First-principles data

Task: estimate the r2SCAN meta-GGA result for Zn substituting for Cd (next to 4 Te) in Cd3Hg2STe4 in P1 (1 in 9).
Answer: energy of substitution -0.02 eV

Q: What does HSE06 hybrid DFT give for arsenic-site silicon (SiAs) (site 2 of 6) in In<sub>6</sub>GaAs<sub>6</sub>Sb in Cm (1-in-18 replacement) (remark: doubtful)?
A: The energy of substitution is 1.85 eV.

Q: What does GGA-PBEsol give for Si substituting for As (site 1 of 4) in Hf3Ni4As4 in P1 (1 in 12)?
A: The energy of substitution is 0.28 eV.

Q: What does r2SCAN meta-GGA give for titanium-site hafnium (HfTi) in La<sub>3</sub>TiSb<sub>5</sub> in P6<sub>3</sub>/mcm (1-in-4 replacement)?
A: The energy of substitution is -0.26 eV.

Q: What does GGA-PBEsol give for nickel-site aluminum (AlNi) (site 2 of 3) in Y<sub>2</sub>Ni<sub>4</sub>ZnGe<sub>3</sub> in C222 (1-in-12 replacement)?
A: The energy of substitution is 0.15 eV.

Q: What does r2SCAN meta-GGA give for scandium-site indium (InSc) (12-fold site) in Sc<sub>3</sub>AsTe in P2<sub>1</sub>/m (1-in-18 replacement)?
A: The energy of substitution is 0.74 eV.

Q: What does DFT-LDA give for P substituting for Si (site 2 of 3) in Ge13Si3 in Cm (1 in 12) (remark: doubtful: it includes the strain energy of another functional's geometry)?
A: The energy of substitution is 0.43 eV.

Task: estimate the r2SCAN meta-GGA result for gallium-site cadmium (CdGa) (site 3 of 3) in Ga<sub>7</sub>P<sub>3</sub>As<sub>4</sub> in R3 (1-in-14 replacement).
Answer: energy of substitution 1.55 eV